First-principles data

Task: estimate the AM05 result for Ni2Pt4Si3 (space group Amm2) (remark: doubtful: the cell and its end members may not have kept one structure).
Answer: energy of mixing from Pt2Si and Ni2Si in the P-62m structure 56.23 meV/atom